Computed values

| formula | space group | case | method | remark | result |
|---|---|---|---|---|---|
| MnFe8Ni3 | Pmmm | on the lattice of MnFe8Pd3 | DFT-HSE06 | - | calculated electronic band gap 0.0 eV |
| InAl3N2P2 | Cmm2 | - | BLYP | - | electronic density of states near the Fermi level (within about 0.2 eV) 0.092 states/eV per atom |
| quaternary Heusler CrFeCoGe | - | ε_biax = -1.6% in the (001) plane | DFT (LDA) | - | V/N 11 Å3/atom |
| Sc3Y4BN8 | P3m1, trigonal | - | DFT-r2SCAN | - | ρ 4.133 g cm⁻³; average nearest-neighbor distance ⟨d_NN⟩ 2.055 Å; a 3.710 Å; unit-cell parameter c 20.67 Å; average first-shell bond length around the Sc site 2.143 Å |
| ordered ZrTa1.5Nb0.5N | P4mm, tetragonal | - | PBEsol+SOC | doubtful: it includes the strain energy of another functional's geometry | E_f -0.9 eV atom⁻¹ |
| Pb3HgSSe3 | Pm | - | PET-OMAD-S (machine-learned potential) | without LO-TO splitting | highest phonon wavenumber at q = 0 (without LO–TO splitting) 226 1/cm |
| ScSnIO6 | P312, trigonal | - | DFT (LDA) | - | threshold energy for strong absorption (10 per micrometer) 2.075 eV; spectral reflectance at 589 nm 26.82 %; real refractive index (589 nm) 3.056; imaginary part of the refractive index at 589 nm 0.504; real refractive index (193 nm) 1.991; imaginary part of the refractive index at 193 nm 2.027 |
| WPo3Se8 | R-3m, rhombohedral | - | rev-vdW-DF2 | - | E_f -0.1 eV atom⁻¹ |